DFT results

rev-vdW-DF2 predicts that Na in Im-3m has a C$_{33}$ of 8.7 GPa.

r2SCAN+D4 gives MgCu$_2$ in Fd-3m a C$_{33}$ of 152 GPa, a C$_{44}$ of 50.3 GPa and a C$_{66}$ of 50.3 GPa. In experiments on it, the C44 is 42.3 GPa.

MS2 predicts that half-Heusler ZrNiSn has a C$_{33}$ of 262 GPa, a C$_{44}$ of 73.7 GPa and a C$_{66}$ of 73.7 GPa.

MS2 gives body-centered cubic K a C$_{33}$ of 4.1 GPa.

RPBE gives hcp Sc in P6$_3$/mmc a C$_{33}$ of 67.8 GPa. Experiment gives it a C33 of 105.1 GPa (α, close-packed hexagonal, single crystal, 300 K).

HSEsol gives α-GeTe in R3m a C$_{33}$ of 49.3 GPa, a C$_{44}$ of 41.9 GPa and a C$_{66}$ of 43.3 GPa.